[PBEsol] Rh3Cd [P63/mmc]: elastic tensor component C44 = 46.63 GPa, VRH Poisson's ratio = 0.358, vL (polycrystal) = 5.062 km s⁻¹, polycrystalline shear wave velocity = 2.379 km s⁻¹, Debye temperature derived from elastic moduli = 325.4 K
[SevenNet-l3i5 (machine-learned potential)] Cd2InN (cadmium indium nitride) [R-3m]: elastic tensor component C44 = 12.69 GPa, VRH Poisson's ratio = 0.380, vL (polycrystal) = 3.184 km s⁻¹, polycrystalline shear wave velocity = 1.402 km s⁻¹, Debye temperature derived from elastic moduli = 174.6 K
[SevenNet-l3i5 (machine-learned potential)] intermetallic Ru3Rh2Pt [P3m1]: elastic tensor component C44 = 66.50 GPa, VRH Poisson's ratio = 0.371, vL (polycrystal) = 5.308 km s⁻¹, polycrystalline shear wave velocity = 2.404 km s⁻¹, Debye temperature derived from elastic moduli = 331.9 K
[PET-OMat-S (machine-learned potential)] intermetallic Y2WMo [P4mm]: elastic tensor component C44 = 22.67 GPa, VRH Poisson's ratio = 0.303, vL (polycrystal) = 3.809 km s⁻¹, polycrystalline shear wave velocity = 2.024 km s⁻¹, Debye temperature derived from elastic moduli = 236.2 K
[MACE-MPA-0 (machine-learned potential)] Fe2YSiP [I4mm]: elastic tensor component C44 = 95.63 GPa, VRH Poisson's ratio = 0.241, vL (polycrystal) = 6.449 km s⁻¹, polycrystalline shear wave velocity = 3.765 km s⁻¹, Debye temperature derived from elastic moduli = 511.3 K
[PET-MAD-S 1.6 (machine-learned potential)] intermetallic Ca3Cd2 [P-3m1]: elastic tensor component C44 = 17.83 GPa, VRH Poisson's ratio = 0.251, vL (polycrystal) = 3.751 km s⁻¹, polycrystalline shear wave velocity = 2.162 km s⁻¹, Debye temperature derived from elastic moduli = 223.5 K
[MACE-MPA-0 (machine-learned potential)] intermetallic Y2ZrZn [P4mm]: elastic tensor component C44 = 36.59 GPa, VRH Poisson's ratio = 0.269, vL (polycrystal) = 4.028 km s⁻¹, polycrystalline shear wave velocity = 2.263 km s⁻¹, Debye temperature derived from elastic moduli = 255.3 K
[MACE-MPA-0 (machine-learned potential)] Zr4Cd [I4/mmm]: elastic tensor component C44 = 50.33 GPa, VRH Poisson's ratio = 0.349, vL (polycrystal) = 4.212 km s⁻¹, polycrystalline shear wave velocity = 2.027 km s⁻¹, Debye temperature derived from elastic moduli = 239.4 K